With r2SCAN meta-GGA, we obtain for strontium calcium manganese oxide (Sr3Ca5Mn8O24) (space group P4/mmm, No. 123) an AFM ordering temperature (T_N) of 116 K, a mean-field ordering temperature of 186 K, a Curie-Weiss temperature θ_CW of -284 K, an energy width of the spin-wave spectrum of 35 meV and a maximum magnon velocity v_max of 11 km/s.
Calculations on CaMnO2Cl (space group C2/m, No. 12) with r2SCAN meta-GGA yield an AFM ordering temperature (T_N) of 96 K, a mean-field ordering temperature of 299 K, a Curie-Weiss temperature θ_CW of -262 K, an energy width of the spin-wave spectrum of 38 meV, a maximum magnon velocity v_max of 14 km/s and a minimum spin-wave velocity of 0.94 km/s.
Calculations on VTeF2 (space group P2/c, No. 13) with r2SCAN meta-GGA yield an AFM ordering temperature (T_N) of 63 K, a mean-field ordering temperature of 151 K, a Curie-Weiss temperature θ_CW of -102 K, an energy width of the spin-wave spectrum of 32 meV, a maximum magnon velocity v_max of 11 km/s and a minimum spin-wave velocity of 2.6 km/s.
Calculations on gallium chromium ruthenium oxide (GaCrRuO6) (space group P42nm, No. 102) with r2SCAN meta-GGA yield an AFM ordering temperature (T_N) of 198 K, an energy width of the spin-wave spectrum of 83 meV and a minimum spin-wave velocity of 8.9 km/s.
With r2SCAN meta-GGA, we obtain for the Cr-Ru-Al compound CrRu4Al3 (space group P4/mmm, No. 123) an AFM ordering temperature (T_N) of 288 K.
Calculations on barium cobalt rhodium oxide (BaCoRhO6) (space group P1, No. 1) with r2SCAN meta-GGA yield an AFM ordering temperature (T_N) of 67 K, a mean-field ordering temperature of 169 K, a Curie-Weiss temperature θ_CW of 73 K, an energy width of the spin-wave spectrum of 119 meV, a maximum magnon velocity v_max of 10 km/s and a minimum spin-wave velocity of 2.2 km/s.
Calculations on titanium iron silicide (Ti3Fe4Si4) (space group Immm, No. 71) with r2SCAN meta-GGA (remark: With all its spins parallel, the crystal lies 8.9 meV per spin above this order in r2SCAN, which is far less than in the model. So its spins don't follow the model, and none of these values can be relied on) yield an AFM ordering temperature (T_N) of 431 K and a Curie-Weiss temperature θ_CW of 605 K.
Calculations on the Hf-Mn-Ru compound Hf3MnRu2 (space group P4/mmm, No. 123) with r2SCAN meta-GGA yield an AFM ordering temperature (T_N) of 1090 K, a maximum magnon velocity v_max of 64 km/s and a minimum spin-wave velocity of 51 km/s.
With r2SCAN meta-GGA, we obtain for the Ti-Pd-Sn compound Ti6Pd5Sn (space group Cmmm, No. 65) an AFM ordering temperature (T_N) of 104 K, a mean-field ordering temperature of 296 K and a Curie-Weiss temperature θ_CW of 272 K.
With r2SCAN meta-GGA, we obtain for the Y-Ti-Zn compound YTiZn2 (space group P4/mmm, No. 123) an AFM ordering temperature (T_N) of 107 K, a Curie-Weiss temperature θ_CW of -76 K and a minimum spin-wave velocity of 36 km/s.
With r2SCAN meta-GGA, we obtain for SrBi4Fe4TiO15 (space group Cm) an AFM ordering temperature (T_N) of 126 K and a minimum spin-wave velocity of 1.9 km/s.